Computed values

oxygen vacancy with an added hydrogen atom near the interface of monoclinic HfO2(001) deposited on amorphous SiO2, 0.2 Å into the monoclinic HfO2 from interface 1 by HSE06 (remark: one site in one model; not checked against measurements) -> binding energy (positive if bound) relative to interstitial H 3.2 Å into the amorphous SiO2 (Fermi level at the CBM of monoclinic HfO2) 0.98 eV
a-InGaZnO (In:Ga:Zn = 10:1:1), metal atom (of those within 4 Å) whose 1s level changes most at an O vacancy (charge +2) by r2SCAN (remark: such values missed their lab check, which had only other elements; a learned potential made the glass; some sites aren't minima in HSE06; some sites include a lasting rearrangement of the glass) -> absolute value of C_Q(¹¹⁵In), averaged over 26 In-occupied sites 271 MHz, smallest absolute ¹¹⁵In quadrupole coupling constant C_Q among 26 sites where the atom is In 63 MHz, max. absolute ¹¹⁵In QCC (C_Q, 26 In sites) 549 MHz, 1σ spread in the magnitude of C_Q(¹¹⁵In) across 26 In sites 114 MHz, absolute value of C_Q(¹¹⁵In), averaged over the 5 sites with 4-fold oxygen coordination 391 MHz, absolute value of C_Q(¹¹⁵In), averaged over the 19 sites with 5-fold oxygen coordination 254 MHz
β-Si3N4 (0001) covered by 6.0 F and 6.0 NH per square nanometre, C atom (in C4H10Al; bonded to 2 H, C and Al; one of 2 alike) of reacted AlEt3 (split into C4H10AlF (with F from the slab, on F) and C2H5 (on Si)), coverage 0.67 per nm² by r²SCAN ΔSCF on r²SCAN+rVV10 geometries (remark: not checked against measurements; other products may be lower) -> core-level shift (CLS) of C 1s relative to carbon bonded to 2 H, one C and one Al in the free AlEt3 molecule -0.79 eV, ΔBE_initial(C 1s) vs. C bonded to 2 H, C and Al in gaseous triethylaluminum -0.07 eV, final-state effect on the C 1s core-level binding-energy shift relative to C bonded to 2 H, C and Al in gas-phase Al(C2H5)3 -0.72 eV
reaction Ir(MeCp)* → Ir(cyclo[C(CH2)CHCHCHCH])* + H* on Ir(211) by harmonic transition-state theory on RPBE//rev-vdW-DF2 (remark: an adsorbate's ring lies on the surface, and has nearly left its metal) -> log10(k_rev/s⁻¹) at 300 °C, per site at unit coverages 2.4
amorphous oxide of In and Ga in the atomic ratio 1:5, O atom (neighbours Ga at 1.87 Å (which has 4 O), Ga at 2.06 Å (5 O), In at 2.12 Å (6 O)), defect-free, quenched sample 4, 1 eV broadening, energy scale calibrated to ZnO's measured peak by r²SCAN with half a core hole (remark: not checked against measurements; a learned potential made the glass) -> σ_peak (O K-edge absorption, 1st of 3 peaks) 1.26 Mb, maximum cross-section σ_max of O K-edge absorption peak 2 of 3 0.76 Mb, O K-edge XANES intensity at the top of peak 3 of 3 (as a cross section) 1.06 Mb
bare InAs(001)-β2(2×4), reaction PH2C(CH3)3(g) → PHC(CH3)3* + H* (dissociative adsorption) at the two atoms of one dimer (bare As and bare As), the dimer is a top one, 2.96 nm² cell by transition-state theory on rev-vdW-DF2//r²SCAN+rVV10 (remark: r2SCAN+rVV10 missed its lab check on barriers; the adsorbed state is at another site) -> log k (base 10, s⁻¹) referenced to the adsorbed state, T = 400 °C 1.4, log k (base 10, s⁻¹) referenced to the adsorbed state, T = 550 °C 3.6, log k (base 10, s⁻¹) referenced to the adsorbed state, T = 700 °C 5.1
ScAl in Pm-3m, Ge migration by the vacancy mechanism, on Al's site, paired with a vacancy of Al by r2SCAN (remark: not checked against measurements; the whole cell distorts, so it may depend on the cell's size; an upper bound; activation energies built on it missed their lab check) -> barrier to long-range 3D migration 2.81 eV, highest transition-state energy among the impurity hops, referenced to the ground-state impurity–vacancy complex 2.16 eV
boron nitride in F-43m, #216, C–C complex (C_B–C_N), charge +1, spin 1/2, about Cs symmetry, nucleus: B with 3 N at 1.53 to 1.54 Å and 1 C at 1.72 Å, 1.72 Å from the atom with the most spin by r²SCAN on HSE06 geometries -> ¹¹B nuclear quadrupole coupling eQV_zz/h 0.57 MHz, spin-up minus spin-down electron count in the atom's Voronoi cell 0.070 electrons
clean (10-10) surface of GaN, C atom (bonded to 3 H and C) of intact adsorbed Pt(MeCp)Me3, coverage 1.01 per nm² by r²SCAN ΔSCF on r²SCAN+rVV10 geometries (remark: not checked against measurements; partly dissociated, with a bond stretched by over 18%; at best metastable, as a reacted form is lower) -> core-level C 1s binding-energy shift (relative to C bonded to 3 H and C in gaseous Pt(MeCp)Me3) -0.71 eV, initial-state part of the C 1s shift (relative to C bonded to 3 H and C in gaseous Pt(MeCp)Me3) 0.55 eV, final-state (screening) part of the C 1s shift (relative to C bonded to 3 H and C in gaseous Pt(MeCp)Me3) -1.26 eV
cubic Y2O3 in Ia-3, Sc on Y's site, in its lowest form at each charge by HSEsol (remark: not checked against measurements) -> (+1/0) donor level above the valence band 0.22 eV, pressure coefficient of the energy separation from the VBM up to the (+1/0) level -9 meV/GPa, pressure coefficient of the (+1/0) transition level relative to the conduction band, as depth below the CBM 36 meV/GPa
Ba-substituted polar orthorhombic HfO2 with Ba on 6.25% of cation sites and 3.12% of the O sites vacant to compensate it, (111) film at 0% biaxial strain, one quasi-random Hf30Ba2O62 cell, uniform polarization reversal with oxygen crossing the cation planes, through Pbcm by r²SCAN+rVV10 -> average anion displacement during polarization switching, measured against the cations 0.646 Å, effective charge per anion over the polarization reversal path -2.06 e
Al7BN8 in Cm, #8, substitutional Cd impurity at the B site (Cd_B), an ordered alloy by r²SCAN with HSE06 band edges (remark: such peaks were too low in GaN; this method missed its lab check on levels) -> peak photon energy emitted if electron capture by the 0 charge state is radiative 3.62 eV
Be-substituted polar orthorhombic ZrO2 with Be on 3.12% of cation sites and 1.56% of the O sites vacant to compensate it, (111) film at 0% biaxial strain, one quasi-random Zr31BeO63 cell, uniform polarization reversal through the tetragonal structure by PBEsol (remark: the same calculation in r2SCAN+rVV10 missed its lab check; real films switch at far lower fields) -> ideal coercive field from the steepest point of the switching energy profile, forward 6.9 MV/cm, intrinsic switching field from the maximum slope of the energy path, backward 15.0 MV/cm
additional Cl atom in a-Ti35Al15N50, in one cell, at the highest saddle of the easiest endless path, with nearby atoms Al 2.14, Ti 2.32, Ti 2.36, Ti 2.63 Å away by r2SCAN (remark: a learned potential made the glass; no mode is imaginary here, as the unstable one also moves the host) -> lowest of the three Cl vibrational frequencies with host atoms fixed 93 cm-1, Cl local vibrational mode (LVM) frequency (middle of three, fixed host) 289 cm-1, highest of the three normal-mode frequencies of chlorine in a rigid host 407 cm-1
sapphire (aluminium oxide), Ge–Y complex (Ge_Al–Y_Al), charge -1, atom: Y with 9 O at 2.05 to 3.07 Å, part of the defect by r²SCAN ΔSCF (remark: such values missed their lab check, which had only other elements) -> Y 3d binding energy minus that of yttrium substituting for aluminum in charge state 0 -0.42 eV, initial-state component of the Y 3d XPS chemical shift, referenced to yttrium substituting for aluminum in the 0 charge state -0.32 eV, Y 3d XPS shift due to final-state effects (referenced to yttrium substituting for aluminum in the 0 charge state) -0.10 eV
a-InGaZnO (In:Ga:Zn = 1:1:2), O atom (of those within 4 Å) whose 1s level changes most at interstitial H (charge -1) by HSE06 on r²SCAN geometries (remark: such values missed their lab check; a learned potential made the glass; some sites include a lasting rearrangement of the glass; most sites probably have a lower form) -> absolute value of C_Q(¹⁷O), averaged over the 3 sites with 1 In + 2 Ga coordination 5.16 MHz, size of the quadrupole coupling C_Q of ¹⁷O, mean over the 5 sites where it's bonded to 1 In, 1 Ga and 1 Zn 4.97 MHz
gold in Fm-3m, #225, Ga replacing Au at the coherent twin interface with (111) twin plane by RPBE on rescaled r²SCAN geometries (VASP) (remark: not checked against measurements) -> segregation energy at the site closest to the fault plane (negative = bound) -0.023 eV
p(2×2)-reconstructed Si(100) slab (initially adsorbate-free, tilted dimers) with HBr added at an areal density of 1.7 nm⁻², recoil ejection of SiBr from the surface, kick along the outward normal to the group SiBr as a whole, which has 3 Si-Si bonds to the surface and whose Si lies 2.08 Å below the highest atom, 1.18 nm² cell at 0 K by PBEsol on r²SCAN geometries (remark: the same calculation in r2SCAN missed its lab check on differences between elements' cohesive energies) -> energy to remove a neutral SiBr fragment to infinity without any relaxation 6.34 eV
pristine Mo(110), band of the rock of CH3 bonded to three Mo (mixed with the torsion of CH3 bonded to three Mo; the lower in wavenumber of 2 such; one mode per cell) at the reacting site before the step Me* + H* → CH4 (earlier: CH4 dissociates at a bond to H), 1.1 nm² cell by r²SCAN+rVV10 -> weight of the assigned motion in the band 62 %
aq. reaction producing SiH2F(ONH2) + SiH4 from SiH2F(SiH3) + NH2OH, undissociated molecules at 1 mol/L in pure water, no explicit solvent by ωB97M-V/SMD//B3LYP-D4 (remark: checked against only a few measurements) -> ΔrG(25 °C) -107.4 kJ mol⁻¹, reaction energy (electronic, no ZPE or thermal corrections) -105.7 kJ mol⁻¹
GaAs(110) slab, initially bare, with Br surface coverage of 11.8 atoms per square nanometre, 1.35 nm² cell by HSE06//r²SCAN+rVV10 (remark: a rebuilt layer, which a real surface needn't reach; r2SCAN+rVV10 missed its lab check on level shifts) -> highest occupied state of the slab's upper half relative to the vacuum level -6.63 eV, lowest empty level of the top half of the slab, measured from vacuum -4.28 eV
ligand redistribution GaF3(g) + SiCl(CH3)3(g) → GaClF2(g) + SiF(CH3)3(g) by PBE0-D3(BJ)//ωB97X-D3(BJ) (remark: not checked against measurements) -> ΔH‡(298 K) relative to separated reactants on the singlet surface -29.8 kJ mol⁻¹
CHC(C)N adsorbed on the Co/Si-terminated CoSi2(110) surface by optB88-vdW//rev-vdW-DF2 (remark: the same calculation in rev-vdW-DF2 missed its lab check) -> formation energy taking CH4(g), NH3(g) and H2(g) as reference states 3.93 eV
N dangling bond + F, backed by two Si, near the interface of Si3N4 on polar GaN faces, 2.5 Å into the amorphous Si3N4 from interface 2, the N face, (000-1), of GaN against Si3N4 by r2SCAN (remark: one site in one model; the site was built around H, so may be tight; a lower structure may be missing; the passivant doesn't stay bonded at the defect; the defect moves or rebonds away from this site; not checked against measurements) -> F binding energy (positive if bound) relative to interstitial F 4.7 Å into amorphous Si3N4, Fermi level at the VBM of GaN 4.03 eV, F dissociation energy to an interstitial site 4.7 Å into a-Si3N4, midgap EF of GaN (positive if bound) 2.54 eV, F binding energy (positive if bound) relative to interstitial F 4.7 Å into amorphous Si3N4, Fermi level at the CBM of GaN -0.07 eV
bare SrO-terminated tetragonal SrTiO3(001) after adsorption of 2.5 HF per nm², removal of one surface atom as SrF2(g), 1.21 nm² cell by r²SCAN+rVV10 (remark: not checked against measurements; an upper bound) -> ΔE_rem (minimum over sites found, any ligands supplied by the surface) 4.78 eV
ordered Mg0.25Zn0.75Se in P-43m, #215, Mo interstitial (Mo_i), an ordered alloy by r2SCAN (remark: this charge state isn't settled) -> closest molybdenum–zinc distance, charge state 0 2.59 Å
Si32C16O48H32 supercell representing OSG (SiCOH) with one CH2 bridge per three oxygen bridges, reaction Si-O + H2S → Si-SH + H-O of one molecule with one Si-O bond, at one 1.63 Å bond picked as typical, with the attacked Si bonded to 4 O, and the leaving O to 2 Si at an angle of 144° to the bond, before the molecule comes by r²SCAN+rVV10 (remark: the glass is a bond-switching model) -> Bader charge on Si at the site of attack 3.28 e, Bader charge on the leaving O atom -1.64 e
amorphous In-Zn oxide (In:Zn = 1:1), O atom (bonded to 2 In and 2 Zn at 1.99 to 2.20 Å), defect-free, quenched sample 6 by r²SCAN with semicore states (remark: such values missed their lab check; a learned potential made the glass) -> NQCC C_Q for ¹⁷O 1.79 MHz
Si dangling bond (backed by two N and one O) with added S near the interface of SiO2 on Si3N4, 0.7 Å into the amorphous Si3N4 from interface 2 by HISS (remark: one site in one model; the site was built around H, so may be tight; a lower structure may be missing; not checked against measurements) -> reaction energy for defect passivation referenced to orthorhombic S8 (negative for exothermic), Fermi level at gap centre of amorphous Si3N4 -0.70 eV, reaction energy of defect + H2S → passivated defect + H2 (negative if exothermic), Fermi level at mid-gap of amorphous Si3N4 -0.20 eV
one Cl atom on free-standing monolayer 1H-WS2 with one S vacancy in the upper face by rev-vdW-DF2 on r²SCAN+rVV10 geometries (remark: r2SCAN+rVV10 missed the one such barrier measured; bonds of the sheet break open; partly strain, at r2SCAN+rVV10's lattice constant) -> transition-state energy ETS for penetration (isolated-atom reference) 4.56 eV, ETS for penetration relative to ½ Cl2 5.98 eV, penetration TS energy referenced to an adatom on the defect-free sheet 5.52 eV
ZrSi2 in Cmcm, In on Zr's site by r2SCAN -> In Bader charge 0.63 e, magnetic moment on the In atom 0 μB, defect relaxation volume 8.5 Å^3, closest In-Si contact 2.73 Å
OSG (SiCOH) with one methyl group per Si atom (modeled as Si22C22O33H66), reaction Si-CH3 + HBr → Si-Br + CH4 of one molecule with one Si-CH3 bond, at one 1.84 Å bond picked for a low transition state, with the attacked Si bonded to 3 O and 1 C, and the leaving C to 3 H and 1 Si at angles of 111°, 111° and 112° to the bond by r²SCAN on r²SCAN+rVV10 geometries (remark: barely checked against measurements; the glass is a bond-switching model; probably about 0.2 eV too low, to judge by coupled cluster on molecules) -> TS energy (relative to the isolated molecule and bare glass) 1.28 eV, activation barrier ΔE‡ referenced to the molecule's most stable precursor state at the bond 1.51 eV